Computed values

formula; space group; system; theory; result
MoWO₆; Amm2, No. 38; +1.6% equibiaxial strain in (001), other strain components zero; PET-OMat-S (machine-learned potential); "elastic strain energy 8.698 meV/atom; average in-plane stress (σxx + σyy)/2 (tensile > 0) 5.884 GPa"
CuS; P42/mmc; -1% uniaxial strain along [110]; MACE-MPA-0 (machine-learned potential); "elastic strain energy 0.116 meV/atom; axial stress under uniaxial loading (tensile positive) -0.202 GPa"
Fe₃Co₂; Fmmm, No. 69; +2.25% isotropic strain within the (001) plane; PET-OMat-S (machine-learned potential); "elastic strain energy 10.25 meV/atom; average in-plane stress (σxx + σyy)/2 (tensile > 0) 6.186 GPa"
CdHg₂ZnTe₄; Pmm2, No. 25; +2.4% strain along [001], no Poisson relaxation; Stillinger-Weber (force field); "elastic strain energy 3.586 meV/atom; axial stress under uniaxial loading (tensile positive) 1.463 GPa"
HfZrO4; P-4m2; -1.2% biaxial strain in the (001) plane; MACE-MPA-0 (machine-learned potential); "elastic strain energy 5.708 meV/atom; average in-plane stress (σxx + σyy)/2 (tensile > 0) -6.712 GPa"
SnSi₃Ge₄; Amm2, No. 38; +2.4% [100]/[001] shear strain; DFT (PBE); "elastic strain energy 2.260 meV/atom; shear stress component 1.252 GPa"
Pb₄SeSTe₂; P4/mmm, No. 123; +4.5% [001]/[110] shear strain; DFT-LDA; "elastic strain energy 2.628 meV/atom; shear stress component 0.660 GPa"
HgMgSeTe; R3m, No. 160; +6.75% [112̄0]/[0001] shear strain; DFT (PBEsol); "elastic strain energy 4.833 meV/atom; shear stress component 0.753 GPa"